gallium nitride, complex of a fluorine atom occupying a nitrogen lattice site and a lithium atom occupying a gallium lattice site, charge +1, spin 1/2, about Cs symmetry, nucleus: F with 1 Li at 2.07 Å and 3 Ga at 2.13 to 2.26 Å, part of the defect, 3.42 Å from the atom with the most spin / HSE (remark: in a test radical the isotropic part was over 25% off the all-electron value) / principal ¹⁹F hyperfine value (smallest in size): 4.33 MHz / principal ¹⁹F hyperfine value (middle in size): -6.36 MHz / principal ¹⁹F hyperfine value (largest in size): -6.73 MHz / core-polarization part of the isotropic ¹⁹F hyperfine coupling: -1.61 MHz
aqueous conversion of [Sc(C6H4O2)2(H2O)2]⁻ (distorted octahedral, singlet, ligand bound by 4 phenolic O) to [Sc(C6H4O2)2(H2O)3]⁻ (octahedral, singlet, ligand bound by 3 phenolic O), balanced by liquid water; ligand, in any protonation state: catecholate / r2SCAN-D4/SMD//B3LYP-D4 with no outer waters (remark: not checked against measurements) / standard Gibbs energy change at 25 °C: 24.3 kJ/mol
amorphous Ga-Zn oxide (Ga:Zn = 5:1), O atom (neighbours Ga at 1.93 Å (which has 4 O), Ga at 1.95 Å (5 O), Ga at 1.95 Å (3 O), Zn at 2.37 Å (6 O); 2.67 Å from the defect) at an O vacancy (charge 0; the missing O was bonded to 3 Ga; nearest metals Ga at 1.5 Å, Ga at 1.6 Å, Ga at 2.8 Å, Ga at 3.1 Å and Ga at 3.7 Å), 1 eV broadening, energy scale calibrated to ZnO's measured peak / r2SCAN with a full core hole (remark: such values missed their lab check; a learned potential made the glass) / onset of the O K-edge absorption (where the cross-section reaches 0.25 Mb): 532.89 eV / centroid of the O K-edge absorption (over 528 to 548 eV): 538.57 eV / peak energy of the O K-edge absorption (1st of 3 peaks): 534.3 eV / peak energy of the O K-edge absorption (2nd of 3 peaks): 537.6 eV / peak energy of the O K-edge absorption (3rd of 3 peaks): 539.8 eV
atomic P adsorbed on Al/Cu-terminated θ-CuAl2(101) / rev-vdW-DF2 / net Bader charge on the adsorbate: -1.77 e / work function change on adsorption (one adsorbate per 1.41 nm²): -0.01 eV / highest harmonic wavenumber of the adsorbate: 246 cm-1
gaseous PH3, name: phosphine / binary-encounter-Bethe (BEB) theory on G0W0 levels//ωB97X-D3(BJ) (remark: this method missed its lab check) / peak total electron-impact ionization cross section: 5.08 Å²
monoclinic hafnium oxide, complex of an oxygen monovacancy and an oxygen monovacancy, O sites: CN = 4 to Hf, d_avg = 2.20 Å, and CN = 4 to Hf, d_avg = 2.20 Å, M = 0 μB (q = 0), 1 μB (q = -1), metastable at q = 0 / r²SCAN (remark: the host also self-traps holes; such values missed their lab check) / emission width at 0 K (hole capture at charge -1): 0.43 eV
rhombohedral lanthanum aluminate, complex of a calcium atom occupying a lanthanum lattice site and an oxygen monovacancy, lowest-energy configuration for each charge state / HSE (remark: rough, as the host's stress is far from linear; the supercell may bias an open shell's anisotropy; not checked against measurements) / slope of the formation energy with tensile biaxial strain in the (001) plane (charge 0): 55 meV/% / slope of the formation energy with tensile strain under uniaxial stress along [100] (charge 0, minimum over orientations): -10 meV/% / slope of the formation energy with tensile strain under uniaxial stress along [100] (charge 0, maximum over orientations): 23 meV/%
aluminum nitride, palladium atom occupying an aluminum lattice site, M_tot = 1 μ_B at q = -2, M_tot = 0 μ_B at q = -3 / DD-r2SCAN (remark: such values missed their lab check) / vertical emission energy if radiative (electron capture at charge -2): 0.70 eV / vertical photoionization energy (electron release from charge -3): 2.52 eV / vertical emission energy if radiative (hole capture at charge -3): 4.12 eV / vertical photoionization energy (hole release from charge -2): 5.94 eV
zinc-blende GaAs (space group F-43m), Ti on Ga's site, charge 0, spin 1/2, about D2d symmetry, nucleus: Ti with 4 As at 2.51 to 2.52 Å, part of the defect and with the most spin / r2SCAN on HSE06 geometries (remark: transition-metal guests' couplings missed their lab check; much of the isotropic part may be the PAW potential's error; the orbital term is left out, and may be large; in a test radical the isotropic part was over 25% off the all-electron value) / isotropic ⁴⁷Ti hyperfine coupling a: -1.13 MHz
zirconia (space group #14), baddeleyite cell with a < b < c and β = 99°, tensile strain along [100] under uniaxial-stress conditions / r²SCAN / transverse strain (along [010], at 1% tensile strain): -0.4 % / transverse strain (along [010], at 2.5% tensile strain): -1.0 % / transverse strain (along [010], at 5% tensile strain): -1.7 % / transverse strain (along [010], at 7.5% tensile strain): -2.3 % / transverse strain (along [010], at 8.8% tensile strain): -2.6 % / transverse strain (along [010], at 10% tensile strain): -2.8 %
hydroxylated α-Al2O3(0001) surface with 15.3 bridging OH groups per nm², band of the torsion of CH3 bonded to Si (mixed with the skeletal bend at OH bonded to two Al; skeletal bend at Al bonded to six O; 4 modes per cell) at the reacting site before the step O-SiMe3* + AlMe3 → O-AlMe2* + SiMe4 (earlier: SiMe3(NMe2) binds at O-H and loses NMe2 as HNMe2), slab model with a cell area of 1.4 nm² / rev-vdW-DF2 (remark: not checked against measurements; less sure, as it couples to atoms that were held) / infrared intensity (per cell, field normal to the surface): 11 km/mol
bare Mo(110) surface, band of the C-H stretch of CH3 bonded to C (the higher in wavenumber of 2 such; 2 modes per cell) at the reacting site after the step SiH3(NiPr2) → SiH3* + NiPr2*, slab model with a cell area of 1.1 nm² / rev-vdW-DF2 (remark: such values missed their lab check in r2SCAN+rVV10; the product may have lower forms) / harmonic wavenumber (intensity-weighted mean): 2975 cm-1
reaction Hf(cyclo[C(CH2)CHCHCHCH])(CH3O)(MeCp)(CH3)* → Hf(CH3O)(MeCp)(CH3)* + cyclo[C(CH2)CHCHCHCH]* on Si-terminated HfSi(210) (axes b < c < a) / RPBE//rev-vdW-DF2 (remark: this method puts whole depositions too far uphill; an adsorbate's ring lies on the surface, and has nearly left its metal) / reaction energy (each species adsorbed separately): -1.02 eV
a-InGaZnO4, O atom (bonded to 1 In, 2 Ga and 1 Zn; 2.62 Å from the defect) at interstitial H (charge +1; as a hydroxyl; nearest metals Ga at 2.3 Å, In at 2.5 Å, Zn at 2.5 Å, In at 2.8 Å and In at 3.4 Å) / r²SCAN (remark: such values missed their lab check; a learned potential made the glass; includes a lasting rearrangement of the glass) / quadrupole coupling C_Q of ¹⁷O: -4.01 MHz / field-gradient asymmetry η: 0.21
h-boron nitride (space group #194), aluminum atom occupying a boron lattice site, M_tot = 0 μ_B at q = 0, M_tot = 1 μ_B at q = -1 / r²SCAN (remark: one charge is never the lowest (negative U); one vibration describes it poorly; from an extrapolated curve; such values missed their lab check) / Huang Rhys factor (charge -1, from the geometry of charge 0): 55
a Si vacancy near the interface of SiO2 on 4H-SiC(1-100), 2.1 Å into the 4H-SiC from interface 2, at a site bonded to 4 C / TASK (remark: one site in one model; a metastable level in HSE06; the same calculation in HSE06 missed its lab check) / transition level above valence band of 4H-SiC (-1/-2): 2.23 eV